DFT results

- Ra2BeF6 in Fm-3m: DFT-r2SCAN optical permittivity ε$_{opt}$ 2.49, lowest optical phonon frequency ω$_{opt}$(Γ) 87 cm-1, highest zone-centre vibrational frequency including the LO shift 586 cm-1
- BrSe$_2$Tl$_5$ in I4/mcm, #140: r²SCAN+rVV10 electron DOS mass 0.24 mₑ, electron effective mass in the lightest direction 0.18 mₑ, maximum directional electron effective mass 0.28 mₑ, CB to CB+1 separation ΔE at the CBM k-point 0.58 eV, hole density-of-states effective mass 0.27 mₑ, smallest principal effective mass of holes 0.16 mₑ